With r²SCAN (VASP), we obtain for Fe_Ga at the ISF on the (111) plane in gallium arsenide (space group #216) (in the q = 0 charge state) a net atomic charge of Fe from Bader analysis, site nearest the fault plane of 0.8 e, a minimum Fe–As separation for the site nearest the fault plane of 2.426 Å, a Fe off-site displacement (site nearest the fault plane) of 0.00 Å, a QTAIM charge of Fe at a site remote from the fault of 0.8 e, a d_min(Fe–As) far from the fault of 2.426 Å and an off-center displacement of Fe far from the fault of 0.01 Å.

Calculations on a lone Fe atom on free-standing graphene with a triangular tetravacancy (central C and its three neighbours missing) singly H-terminated at its 6 rim sites (at its final position after adsorption) with r²SCAN+rVV10 yield a net Bader charge of Fe of 0.78 e and a shortest Fe–C interatomic distance of 2.00 Å.